crystal	case	method	remark	result
zinc on the hafnium site near the interface of a-HfO2 on a-InGaZnO4	1.3 Å into the amorphous HfO2 from interface 2, at a site bonded to 6 O	TASK	one site in one model; the glass itself may hold the carrier; includes a wider rearrangement of the stack; involves a charge at which the stack's own anions bond to each other; the same calculation in HSE06 missed its lab check	E(+2/0) − E_V, with E_V of amorphous InGaZnO4 0.61 eV
chlorinated monoclinic HfO2(-111), with 9.2 Cl per nm²	ligand transfer Cl* + HBr → Br* + HCl, which hands Br to a top Hf atom (originally bonded to 4 O and 3 Cl), 1.31 nm² cell	r2SCAN+rVV10	not checked against measurements; includes the strain of a crowded layer	initial-state adsorption energy E_ads (negative values indicate binding) -0.23 eV